r2SCAN gives Mo incorporated on the Hf sublattice (Mo_Hf) (site 1 of 3) in Hf₃Ti₃VN₇ (R3m) (11.1% Mo) (remark: doubtful: the cells may differ in a second way, such as a distortion that only some of them made, so their differences needn't come from the stated change) an average DOS within approximately ±0.4 eV of the Fermi level of 0.373 states/eV per atom. r2SCAN gives neutral interstitial B (Bᵢ) in YAlSi (P31m) (27-atom cell) an average DOS within approximately ±0.4 eV of the Fermi level of 0.357 states/eV per atom. LDA gives V₂ZnHg₃Ga₂ (Fmmm) an average DOS within approximately ±0.4 eV of the Fermi level of 0.695 states/eV per atom and a formation energy referenced to the P4/mmm phases of VZn₂Ga and VHg₂Ga of 29.33 meV/atom. r2SCAN predicts that Pd incorporated on the Al sublattice (Pd_Al) in Ti₅Al₂C₃ (R-3m) (1 in 8) has an average DOS within approximately ±0.4 eV of the Fermi level of 0.407 states/eV per atom. HSE06 predicts that a neutral Al vacancy in FeAl2B2 (P4/mbm) (40-atom cell) has an average DOS within approximately ±0.4 eV of the Fermi level of 0.196 states/eV per atom, a spin polarization around the Fermi energy of -27.61 %, a total spin magnetic moment of the cell of 10.53 Bohr magnetons and a largest local magnetic moment (spin contribution) of 1.711 Bohr magnetons. PBEsol predicts that Ba incorporated on the La sublattice (Ba_La) in LaScC (Pmmn) (1 in 12) has an average DOS within approximately ±0.4 eV of the Fermi level of 0.945 states/eV per atom. LDA predicts that Rb incorporated on the Sr sublattice (Rb_Sr) in SrCu₂O₃ (Cmmm) (1 in 6) has an average DOS within approximately ±0.4 eV of the Fermi level of 0.318 states/eV per atom. rev-vdW-DF2 gives Bi incorporated on the Mo sublattice (Bi_Mo) (site 2 of 2) in ZrMo₃S₈ (P-6m2) (1 in 9) an average DOS within approximately ±0.4 eV of the Fermi level of 0.245 states/eV per atom. r2SCAN predicts that Ir substituting for In in rock-salt InAs (Fm-3m) (1 in 16) has an average DOS within approximately ±0.4 eV of the Fermi level of 0.471 states/eV per atom. r2SCAN gives AgCu₄F₈ (C2/m) an average DOS within approximately ±0.4 eV of the Fermi level of 0.368 states/eV per atom, a spin polarization around the Fermi energy of -100 % and a largest local magnetic moment (spin contribution) of 0.626 Bohr magnetons. r2SCAN predicts that a neutral Sr monovacancy (V_Sr) in Ba₅Sr₄ (I4/mmm) (27-atom cell) has an average DOS within approximately ±0.4 eV of the Fermi level of 1.459 states/eV per atom. PBEsol gives Zr₂PdGe₂ (C2/m) an average DOS within approximately ±0.4 eV of the Fermi level of 0.488 states/eV per atom.